| crystal | symmetry | system | method | remark | result |
|---|---|---|---|---|---|
| tetragonal Al3Co2Pd | P4/mmm, tetragonal | (110)-oriented surface, thickness t = 7.9 Å | PBEsol+DMFT | - | largest lasting moment of a d shell in the paramagnet 0.521 μB; largest instantaneous moment of a d shell 1.421 μB; mass enhancement of the quasiparticles 1.625 |
| Hf2ZrNbN4 | R-3m | (11-20) surface, 6.3 Å film | PBEsol+DMFT | - | largest lasting moment of a d shell in the paramagnet 0.196 μB; largest instantaneous moment of a d shell 1.653 μB; mass enhancement of the quasiparticles 1.044 |
| tetragonal Ni3Pt2 | I4/mmm, tetragonal | (110)-oriented surface, thickness t = 7.6 Å | PBEsol+DMFT | - | largest lasting moment of a d shell in the paramagnet 0.681 μB; largest instantaneous moment of a d shell 1.058 μB; mass enhancement of the quasiparticles 2.362 |
| tetragonal FeInMn2N | P4/mmm, tetragonal | - | PBEsol+DMFT | - | largest lasting moment of a d shell in the paramagnet 3.080 μB; largest instantaneous moment of a d shell 3.352 μB |
| gallium antimonide (GaSb) | - | vanadium replacing gallium, substituted fraction x = 1/16 | PBEsol+DMFT | - | largest lasting moment of a d shell in the paramagnet 2.674 μB; largest instantaneous moment of a d shell 2.975 μB |
| tetragonal Hf3IrRu2 | P4/mmm, tetragonal | - | PBEsol+DMFT | - | largest lasting moment of a d shell in the paramagnet 0.087 μB; largest instantaneous moment of a d shell 1.462 μB |
| cubic NiO6OsTl2 | Fm-3m, cubic | Va_Ni^× center, 40-atom supercell | PBEsol+DMFT | not the ground state | largest lasting moment of a d shell in the paramagnet 1.881 μB; largest instantaneous moment of a d shell 1.920 μB |
| monoclinic As4NbSe4Ta3 | C2, monoclinic | - | PBEsol+DMFT | - | largest lasting moment of a d shell in the paramagnet 0.106 μB; largest instantaneous moment of a d shell 1.688 μB; mass enhancement of the quasiparticles 1.026 |
| cubic triiron silicide (Fe3Si) | Fm-3m, cubic | W_Fe center (next to 4 Fe and 4 Si), substituted fraction x = 1/24 | PBEsol+DMFT | - | largest lasting moment of a d shell in the paramagnet 2.367 μB; largest instantaneous moment of a d shell 2.624 μB |
| orthorhombic Fe3MnNi8 | Fmmm, orthorhombic | - | PBEsol+DMFT | - | largest lasting moment of a d shell in the paramagnet 3.381 μB; largest instantaneous moment of a d shell 3.576 μB |
| moissanite-6H (silicon carbide) | - | Mo_Si center (site 1 of 3), with 4.17% molybdenum | PBEsol+DMFT | - | largest lasting moment of a d shell in the paramagnet 1.557 μB; largest instantaneous moment of a d shell 2.170 μB |
| MgNiO2 | Pmmm | Mn substituting for Ni, 1 in 8 | PBEsol+DMFT | - | largest lasting moment of a d shell in the paramagnet 4.792 μB; largest instantaneous moment of a d shell 4.811 μB |
| monoclinic Ni2Sn4Zn | C2/m, monoclinic | - | PBEsol+DMFT | - | largest lasting moment of a d shell in the paramagnet 0.037 μB; largest instantaneous moment of a d shell 0.942 μB; mass enhancement of the quasiparticles 1.091 |
| tetragonal NPtRhSr2 | P4/mmm, tetragonal | - | PBEsol+DMFT | - | largest lasting moment of a d shell in the paramagnet 0.090 μB; largest instantaneous moment of a d shell 1.180 μB |
| orthorhombic AuCo2Sn | Pmmm, orthorhombic | In_Au center, 12.5% In doping, +1% biaxial strain in the (100) plane ({110} in the parent tetragonal cell) | PBEsol+DMFT | - | largest lasting moment of a d shell in the paramagnet 0.545 μB; largest instantaneous moment of a d shell 1.482 μB |
| Al6Co2Ni3Pt | - | (100)-oriented slab, thickness ≈ 12 Å, indexed as {102} in the underlying tetragonal cell, Ir substituted for the outermost Co | PBEsol+DMFT | - | largest lasting moment of a d shell in the paramagnet 0.325 μB; largest instantaneous moment of a d shell 1.353 μB; mass enhancement of the quasiparticles 1.297 |